r2SCAN ΔSCF on r2SCAN+rVV10 geometries predicts that a C atom (in C7H12HfNO; bonded to H, 2 C and Hf; one of 5 alike) of the adsorbed product of the step O-Hf(C5H5)(NMe2)2* + H2O → O-Hf(C5H5)(NMe2)(OH)* + HNMe2 (earlier: HfCp(NMe2)3 binds at O-H and loses NMe2 as HNMe2) on am-Ta$_2$O$_5$ with a surface OH concentration of 4.7 per nm² (coverage 0.79 per nm²) (remark: its lab check passed, but had no case like this; one small patch, and a learned potential made the glass; the surface is metastable, as it has a lower form; the product may have lower forms) has a C 1s binding energy (referenced to the vacuum level of the adsorbate-free surface, calibrated to one measured line) of 289.45 eV.

HSE06 ΔSCF gives a Si atom (bonded to 4 N at 1.71 to 1.78 Å; 3.4 Å from the defect's centre; 3.2 Å into the amorphous Si3N4 from the interface at the N face (000-1) of Al0.25Ga0.75N) at an N vacancy (charge +3; 4.0 Å into the amorphous Si3N4 from the interface at the N face (000-1) of Al0.25Ga0.75N) in a stack of slab of Al$_{0.25}$Ga$_{0.75}$N with Si$_3$N$_4$-covered polar faces (remark: atoms' shifts narrowly missed their lab check; one small model of the interface; the frozen core made Si's shifts 12% too large in test molecules) a ΔBE(Si 2p) vs. the interior mean of defect-free amorphous Si$_3$N$_4$ of 1.11 eV.

DFT-r2SCAN predicts that a Ga atom (bonded to 4 O at 1.84 to 1.94 Å) in amorphous In-Ga-Zn oxide (In:Ga:Zn = 2:3:1) (defect-free, quenched sample 5) (remark: such values missed their lab check; a learned potential made the glass) has a quadrupole interaction constant C_Q of the ⁷¹Ga nucleus of 22.1 MHz and a η (EFG) of 0.79.

DFT-HSE06 gives a Sn atom occupying a Se lattice site in rhombohedral bismuth(III) selenide (on the 6c site with 3 Bi neighbours at a mean 2.85 Å) (remark: this charge state isn't settled) a shortest Sn–Se bond length, q = +4 of 2.67 Å, a Sn displacement from the ideal lattice site, charge state +4 of 1.37 Å, a shortest Sn–Se bond length, q = 0 of 2.72 Å, a Sn displacement from the ideal lattice site, charge state 0 of 0.62 Å, a shortest Sn–Bi bond length, q = -1 of 3.01 Å and a Sn displacement from the ideal lattice site, charge state -1 of 0.57 Å.

RPBE//rev-vdW-DF2 predicts that CH$_2$CHO* + O* → CH$_2$CO* + OH* on Pt(111) (remark: not checked against measurements) has a ΔE$_r$ (each adsorbed species calculated separately) of -0.78 eV.

rev-vdW-DF2 predicts that the reaction Ti(N(CH3)2)4* → Ti(N(CH3)2)3* + N(CH3)2* on Si-terminated C54-TiSi2(111) precovered with 7.7 CH3 per nm² (1.82 nm² cell) (remark: this method missed its lab check on clean surfaces' barriers; the barrier may be too high, as the path starts above the reactants' lowest state; the surface itself rearranges; the layer rearranges into a higher form than its reference, and a lower one may exist) has an E$_{TS}$ relative to the gas-phase reactant of 1.75 eV.

r2SCAN+rVV10 predicts that polar orthorhombic (Pca21) ZrO2 with La on 12.5% of the cation sites and Mo on 6.25% of the cation sites (stress-free, one quasi-random Zr26La4Mo2O64 cell, single domain, axis 1 the long one and 3 along the polarization as counted from fluorite) (remark: not checked against measurements) has a d$_{33,f}$ with in-plane substrate clamping, along c of -6.99 pm/V.

PBEsol on r2SCAN geometries predicts that Ag interstitial migration in iridium dioxide (IrO$_2$) (P4$_2$/mnm, tetragonal) (remark: not checked against measurements; a structure wasn't relaxed in its final electronic state) has an E$_m$ along [001] of 0.04 eV, a migration barrier in all three dimensions of 2.52 eV and a solution energy at the highest saddle point, relative to bulk Ag of 5.90 eV.

r2SCAN+rVV10 predicts that the reaction O-AlMeCl* + O3 → O-AlCl(CH2-OOOH)* (oxidant's insertion; following O-H* + AlMe2Cl → O-AlMeCl* + CH4; the grafted Al is bonded to one O and one OH of the surface) on α-cristobalite SiO2(101) with 4.9 single silanols per nm² (1.63 nm² cell) (remark: not checked against measurements) has a reactant adsorption energy (negative if bound) of -0.42 eV, a reaction energy relative to the separated reactants of -2.16 eV and an energy of the product at the best site found, relative to the separated reactants of -2.33 eV.

transition-state theory with Eckart tunneling on ωB97M-V//ωB97X-D3(BJ) predicts that the vapor-phase ligand metathesis of SiHCl$_3$ with In(CH$_3$)$_3$ giving SiCl$_3$CH$_3$ and InH(CH$_3$)$_2$ (remark: not checked against measurements) has a log10 of the reaction efficiency k/k$_{coll}$ at 100 °C in the high-pressure limit of -19.3, a log10 of the reaction efficiency k/k$_{coll}$ at 200 °C in the high-pressure limit of -16.6, a log10 of the reaction efficiency k/k$_{coll}$ at 300 °C in the high-pressure limit of -14.8 and a log10 of the reaction efficiency k/k$_{coll}$ at 400 °C in the high-pressure limit of -13.5.

HSE06-D3(BJ)//r2SCAN+rVV10 predicts that the etch step (*Si)2(*SiCl)SiCl + Br(g) → Si-Br-Si, with the radical bridging the two atoms whose bond has parted (Br• breaking the Si-Si dimer bond) on Si(100)-(2×1), with one Cl on each dimer atom (1.18 nm² cell) (remark: not checked against measurements; without the halogen atom's spin-orbit coupling) has a reactant adsorption energy before reaction (negative means binding) of -0.22 eV.

PBEsol (partly with r2SCAN force constants) + T-matrix predicts that Ni on B's site in cubic BAs (F-43m) (charge -1, 2 unpaired electrons) (remark: not checked against measurements; leaves out scattering by the defect's spin or reorientation; from a small supercell, whose images affect the defect strongly; sensitive to a small gap between the defect's levels) has a lowest resonance frequency of phonon scattering from scattering phase shifts, sharp and broad resonances alike of 1.9 THz.

r2SCAN-D4/SMD//B3LYP-D4 with no outer waters and a literature proton hydration energy predicts that the reaction [Hg(C$_2$H$_3$O$_2$)(H$_2$O)$_3$]⁺(aq) ⇌ [Hg(C$_2$H$_3$O$_2$)(OH)(H$_2$O)$_2$](aq) + H⁺(aq) (ligand, in any protonation state: acetate) (remark: the same calculation in ωB97M-V/SMD missed its lab check; the method's mean absolute error on like measurements is 4.0 log units) has an acid dissociation exponent at 25 °C of -2.1.

DFT-r2SCAN gives an O atom (bonded to 1 Ga and 3 Zn; 3.77 Å from the defect) at interstitial H (charge -1; as a hydroxyl; nearest metals Zn at 2.4 Å, Zn at 2.5 Å, Zn at 2.5 Å, Zn at 2.8 Å and Zn at 3.1 Å) in amorphous Ga-Zn oxide (Ga:Zn = 1:5) (remark: such values missed their lab check; a learned potential made the glass; it may ionize in a larger cell; metals trap two of the electrons, and in HSE06 such forms are almost never as stable as charge +1) a NQCC C_Q for ¹⁷O of -2.65 MHz and a η (EFG) of 0.87.

RPBE + harmonic transition-state theory on rescaled r2SCAN geometries and vibrations gives Ar migration by the interstitial mechanism in RhAl (Pm-3m) (remark: not checked against measurements; the small cell strains the interstitial, raising its energy; the small cell strains the saddle, raising its energy; a lower path may have been missed; most of the impurity would be trapped at vacancies, so a measured diffusivity would be lower) a log₁₀[D(100 °C)/(m² s⁻¹)] of -9.4, a log₁₀[D(400 °C)/(m² s⁻¹)] of -8.4, a log₁₀[D(800 °C)/(m² s⁻¹)] of -7.9, a diffusion E$_a$ (local Arrhenius slope, 400 °C) of 0.17 eV and a log10 of the diffusion pre-exponential factor D$_0$ (m²/s) at 400 °C of -7.1.

DFT-HSE06 gives the complex formed by a Sr atom occupying a Hf lattice site and a Ta atom occupying a Hf lattice site in ferroelectric orthorhombic hafnia (in its lowest form at each charge) (remark: the supercell may bias an open shell's anisotropy; not checked against measurements) a strain derivative of the defect formation energy, dE_f/dε, for biaxial tension in the (001) plane, q = -2, E$_F$ at the VBM of -230 meV/% and a dE_f/dε (uniaxial stress ∥ [100], tensile ε > 0, q = -2, E$_F$ = E$_{VBM}$) of -18 meV/%.